First-principles data

| formula | method | adatom–Co bond length (shortest) at the lowest-barrier diffusion transition state [Å] | vertical distance above the clean surface's outermost atom at the saddle of the minimum-barrier hop [Å] | net Bader charge at the saddle point of the lowest-energy hopping path [e] | magnitude of the Hirshfeld atomic spin population N↑ − N↓ of the adatom at the easiest hop's saddle point [μB] |
|---|---|---|---|---|---|
| lone Na ad-atom on Co(0001) | RPBE | 2.89 | 2.57 | 0.78 | 0.05 |